Q: What does rev-vdW-DF2 give for the band of the Si-O stretch of OH bonded to Si (2 modes per cell) at the reacting site after the step Hf-O-H* + GaMe3 → Hf-O-GaMe2* + CH4 (earlier: HfCl4 binds at O-H and loses Cl as HCl, then H2O replaces the grafted group's Cl with OH, releasing HCl (three times)) on SiO2(101) (α-cristobalite, 4.9 single silanols/nm²) (1.6 nm² cell) (remark: such values missed their lab check in r2SCAN+rVV10; the product may have lower forms)?
A: The intensity-weighted band centre (harmonic) is 918 cm^-1.